Calculated properties

Within r2SCAN+rVV10, the reaction ZnEt2 → C4H9Zn* + H* (by C-H scission; ZnEt2 = diethylzinc) at a full inhibitor layer of aniline (bound by aniline → C6H6N* + ½ H2; 2.6 per nm²) on bare Mo(110) (1.54 nm² cell) (remark: the inhibitors move aside, over an unknown barrier) is found to have a transition-state Bader charge of the reacting Mo atom of 0.70 e, a transition-state Bader charge of the reacting C atom of -0.44 e and a transition-state Bader charge of the reacting H atom of -0.20 e.

Within r2SCAN+rVV10, the reaction MoCl5 → MoCl4* + Cl* at a full inhibitor layer of acetylacetone (enol) (bound by Hacac → C5H7O2* + ½ H2; 2.7 per nm²) on clean W(110) surface (slab cell with a surface area of 1.48 nm²) (remark: an unconfirmed saddle; other bonds change too; the inhibitors move aside, over an unknown barrier) is found to have a transition-state Bader charge of the reacting Mo atom of 1.46 e and a transition-state Bader charge of the reacting Cl atom of -0.62 e.